Calculated properties

Task: estimate the optB88-vdW//rev-vdW-DF2 result for the reaction Ni(dmap)2(g) + H2(g) → Ni(s) + 2 CH3CHCHN(CH3)CH3(g) + 2 H2O(g) (dmap: 1-dimethylamino-2-propoxide) (remark: this method missed its lab check, putting depositions too far uphill).
Answer: electronic reaction energy 0.36 eV, reaction free energy with each gas at 1 bar (200 °C) -1.77 eV, reaction free energy with each gas at 1 bar (300 °C) -2.21 eV and reaction free energy with each gas at 1 bar (400 °C) -2.64 eV

Task: estimate the r2SCAN+rVV10 result for the reaction Si-CH3 + HF → Si-F + CH4 of one molecule with one Si-CH3 bond in amorphous porous organosilicate (SiCOH) with a 2:3 molar ratio of methyl groups to silicon (Si27C18O45H54 structural model) (single typical site: bond length 1.83 Å, Si under attack with 3 O and 1 C neighbors, departing C with 3 H and 1 Si neighbors and angles to the bond of 110°, 110° and 112°) (remark: this method missed its lab check on reaction energies; the glass is a bond-switching model).
Answer: free energy of reaction (each gas at 1 bar, with the by-product removed to the gas, 25 °C) -1.53 eV, free energy of reaction (each gas at 1 bar, with the by-product removed to the gas, 400 °C) -1.48 eV and free energy of reaction (each gas at 1 bar, with the by-product removed to the gas, 900 °C) -1.39 eV

Task: estimate the r2SCAN + a Boltzmann size-effect model result for NiAs-type NiSb ((10-10) single crystal, in-plane transport perpendicular to [-12-10], fully diffuse surface scattering (p = 0)) (remark: not checked against measurements; its bulk resistivity comes from a calculation that missed its lab check).
Answer: square-wire resistivity at 295 K (5 nm wide) 34.6 μΩ cm, square-wire resistivity at 295 K (10 nm wide) 22.3 μΩ cm and square-wire resistivity at 295 K (20 nm wide) 15.6 μΩ cm

Task: estimate the scalar-relativistic r2SCAN result for an isolated pair of neutral Mn and Sn atoms (lowest electronic state found, spin-unrestricted) (remark: spin-contaminated, so the true ground state's may differ).
Answer: net number of unpaired spins (0.45 Å apart) 1, net number of unpaired spins (0.9 Å apart) 1, net number of unpaired spins (1.1 Å apart) 1, net number of unpaired spins (1.3 Å apart) 1, net number of unpaired spins (1.4 Å apart) 3 and net number of unpaired spins (1.8 Å apart) 3